Relaxed structures from a DFT study of the reaction H* + H* → H2(g) (recombinative desorption) at two bonded surface atoms (Ga-H and N-H) on otherwise clean GaN(10-10), with one Si atom in the nearest like top site that isn't bonded to the site

They can include metastable forms and reference structures, such as a clean host or a free molecule. Learned potentials proposed many of the starting structures, and made any amorphous part.

A slab (Ga47H18N48Si, net moment 1 μB), relaxed in r2SCAN+rVV10 with the first 48 atoms held:
114
Lattice="12.7076 0 0 0 10.3482 0 0 0 22.5" pbc="T T F"
H 0 4.658 6
H 3.177 4.658 6
H 6.354 4.658 6
H 9.531 4.658 6
H 0 9.832 6
H 3.177 9.832 6
H 6.354 9.832 6
H 9.531 9.832 6
H 0 2.281 6.529
H 3.177 2.281 6.529
H 6.354 2.281 6.529
H 9.531 2.281 6.529
H 0 7.455 6.529
H 3.177 7.455 6.529
H 6.354 7.455 6.529
H 9.531 7.455 6.529
Ga 0 0 7.483
Ga 3.177 0 7.483
Ga 6.354 0 7.483
Ga 9.531 0 7.483
N 0 1.949 7.483
N 3.177 1.949 7.483
N 6.354 1.949 7.483
N 9.531 1.949 7.483
Ga 0 5.174 7.483
Ga 3.177 5.174 7.483
Ga 6.354 5.174 7.483
Ga 9.531 5.174 7.483
N 0 7.123 7.483
N 3.177 7.123 7.483
N 6.354 7.123 7.483
N 9.531 7.123 7.483
Ga 1.589 2.587 8.4
Ga 4.765 2.587 8.4
Ga 7.942 2.587 8.4
Ga 11.119 2.587 8.4
N 1.589 4.536 8.4
N 4.765 4.536 8.4
N 7.942 4.536 8.4
N 11.119 4.536 8.4
Ga 1.589 7.761 8.4
Ga 4.765 7.761 8.4
Ga 7.942 7.761 8.4
Ga 11.119 7.761 8.4
N 1.589 9.71 8.4
N 4.765 9.71 8.4
N 7.942 9.71 8.4
N 11.119 9.71 8.4
N 1.597 1.925 10.213
N 4.752 1.923 10.222
N 7.934 1.932 10.229
N 11.13 1.927 10.23
Ga 1.589 5.132 10.236
Ga 4.77 5.14 10.227
Ga 7.943 5.126 10.245
Ga 11.114 5.132 10.242
N 1.59 7.097 10.222
N 4.764 7.102 10.223
N 7.942 7.092 10.222
N 11.12 7.098 10.223
Ga 1.588 10.313 10.243
Ga 4.762 10.312 10.246
Ga 7.943 10.316 10.243
Ga 11.123 10.31 10.247
Ga 0.03 2.589 11.115
Ga 6.322 2.568 11.142
Ga 9.534 2.583 11.11
N -0.001 4.523 11.142
N 3.195 4.515 11.134
Ga 0.001 7.761 11.112
Ga 3.173 7.769 11.106
Ga 6.357 7.769 11.102
Ga 9.531 7.759 11.109
Ga 3.173 2.572 11.153
N 6.34 4.515 11.16
N 9.529 4.521 11.168
N 0.003 9.699 11.17
N 3.172 9.703 11.169
N 6.356 9.698 11.155
N 9.531 9.694 11.158
N 0.11 1.944 13.019
N 6.31 1.925 12.999
N 9.551 1.9 13.004
N 3.079 1.967 13.023
Ga 3.14 5.078 12.992
Ga 6.387 5.115 13.025
N 0.007 7.04 13.003
N 3.171 7.029 13.002
N 6.351 7.063 12.998
N 9.533 7.07 13.005
Ga 0.003 5.087 13.055
Ga 9.535 5.117 13.097
Ga 0.02 10.317 13.097
Ga 3.153 10.342 13.095
Ga 6.353 10.327 13.075
Ga 9.535 10.301 13.08
Ga 7.926 2.695 13.627
Ga 11.158 2.702 13.64
Ga 1.591 7.879 13.623
Ga 4.754 7.905 13.596
Ga 7.941 7.899 13.632
Ga 11.131 7.89 13.633
N 1.593 4.311 13.724
Si 1.603 2.614 13.827
N 4.755 9.687 13.84
N 4.758 4.478 13.859
N 7.935 4.495 13.89
N 11.13 4.495 13.886
N 1.591 9.658 13.885
N 7.939 9.689 13.877
N 11.13 9.686 13.872
Ga 4.731 2.508 14.04
H 4.747 4.807 14.824
H 4.739 2.085 15.522

A slab (Ga47H16N48Si, net moment 1 μB), relaxed in r2SCAN+rVV10 with the first 48 atoms held:
112
Lattice="12.7076 0 0 0 10.3482 0 0 0 22.5" pbc="T T F"
H 0 4.658 6
H 3.177 4.658 6
H 6.354 4.658 6
H 9.531 4.658 6
H 0 9.832 6
H 3.177 9.832 6
H 6.354 9.832 6
H 9.531 9.832 6
H 0 2.281 6.529
H 3.177 2.281 6.529
H 6.354 2.281 6.529
H 9.531 2.281 6.529
H 0 7.455 6.529
H 3.177 7.455 6.529
H 6.354 7.455 6.529
H 9.531 7.455 6.529
Ga 0 0 7.483
Ga 3.177 0 7.483
Ga 6.354 0 7.483
Ga 9.531 0 7.483
N 0 1.949 7.483
N 3.177 1.949 7.483
N 6.354 1.949 7.483
N 9.531 1.949 7.483
Ga 0 5.174 7.483
Ga 3.177 5.174 7.483
Ga 6.354 5.174 7.483
Ga 9.531 5.174 7.483
N 0 7.123 7.483
N 3.177 7.123 7.483
N 6.354 7.123 7.483
N 9.531 7.123 7.483
Ga 1.589 2.587 8.4
Ga 4.765 2.587 8.4
Ga 7.942 2.587 8.4
Ga 11.119 2.587 8.4
N 1.589 4.536 8.4
N 4.765 4.536 8.4
N 7.942 4.536 8.4
N 11.119 4.536 8.4
Ga 1.589 7.761 8.4
Ga 4.765 7.761 8.4
Ga 7.942 7.761 8.4
Ga 11.119 7.761 8.4
N 1.589 9.71 8.4
N 4.765 9.71 8.4
N 7.942 9.71 8.4
N 11.119 9.71 8.4
N 1.588 1.918 10.21
N 4.753 1.925 10.23
N 7.942 1.924 10.227
N 11.131 1.925 10.23
Ga 1.589 5.138 10.237
Ga 4.771 5.134 10.239
Ga 7.942 5.13 10.248
Ga 11.114 5.134 10.239
N 1.588 7.102 10.222
N 4.765 7.1 10.223
N 7.942 7.095 10.222
N 11.12 7.1 10.223
Ga 1.588 10.305 10.246
Ga 4.762 10.308 10.248
Ga 7.942 10.307 10.246
Ga 11.123 10.308 10.248
Ga 0.026 2.592 11.116
Ga 3.151 2.592 11.117
Ga 6.346 2.585 11.11
Ga 9.539 2.585 11.11
N 3.181 4.524 11.136
N 12.703 4.524 11.136
Ga 0.001 7.76 11.113
Ga 3.176 7.76 11.113
Ga 6.354 7.758 11.11
Ga 9.531 7.758 11.11
N 6.353 4.52 11.164
N 9.531 4.52 11.164
N 0.002 9.699 11.172
N 3.175 9.699 11.172
N 6.353 9.693 11.16
N 9.531 9.693 11.16
N 0.11 1.941 13.02
N 3.067 1.941 13.02
N 6.333 1.897 13.003
N 9.552 1.897 13.003
Ga 0.004 5.087 13.048
Ga 3.173 5.087 13.048
N 0.007 7.04 13.003
N 3.17 7.04 13.003
N 6.349 7.07 13.004
N 9.535 7.07 13.004
Ga 6.349 5.119 13.09
Ga 9.536 5.119 13.09
Ga 0.019 10.314 13.099
Ga 3.158 10.314 13.099
Ga 6.35 10.296 13.082
Ga 9.534 10.296 13.082
Ga 4.727 2.703 13.641
Ga 7.942 2.708 13.636
Ga 11.157 2.703 13.641
Ga 1.588 7.876 13.628
Ga 4.753 7.888 13.635
Ga 7.942 7.89 13.638
Ga 11.132 7.888 13.635
N 1.588 4.309 13.707
Si 1.588 2.624 13.833
N 4.754 4.495 13.88
N 7.942 4.5 13.884
N 11.131 4.495 13.88
N 1.588 9.657 13.891
N 4.754 9.684 13.875
N 7.942 9.683 13.883
N 11.13 9.684 13.875
